DFT results

| crystal | symmetry | system | method | result |
|---|---|---|---|---|
| KCa4AsO3 | P-6m2, hexagonal | (10-10) in-plane biaxial strain of -2% | HSE06@PBE | calculated energy gap 2.0 eV |
| NbTiRu2O8 | P2/m, monoclinic | - | PBEsol | ⟨d⟩ from the Nb site to its 6 NNs 1.995 angstrom |
| ScTaGe4 | F222, orthorhombic | [100] axis strained uniaxially by +1.6% | LDA | D(E) averaged from about 0.2 eV below to about 0.2 eV above E_F 0.355 states/eV per atom |
| Mg2SeSO2 | R3m, rhombohedral | - | AM05 | cell volume per atom 15 Å³ per atom |
| Sc2InAlO6 | R3 | - | PBE0 | calculated minimum direct band gap 6.289 eV |
| Cu6ZnBi | Pmm2, orthorhombic | - | r²SCAN | D(E) averaged from about 0.2 eV below to about 0.2 eV above E_F 0.268 states/eV per atom |
| RuCoNi2Al4 | R-3m | - | r²SCAN | D(E) averaged from about 0.2 eV below to about 0.2 eV above E_F 0.229 states/eV per atom; spin polarization near E_F 27.06 %; largest atomic spin magnetic moment 1.231 μ_B |
| ordered Sn0.4Ge0.6 | Cm, monoclinic | - | PET-MAD-S 1.6 (machine-learned potential) | lowest optical phonon frequency at Γ (imaginary shown as negative) 52.12 cm⁻¹ |